DFT results

- Pd9AlIn2 [Immm]: r2SCAN (remark: without LO-TO splitting) top zone-centre optical mode 247 cm-1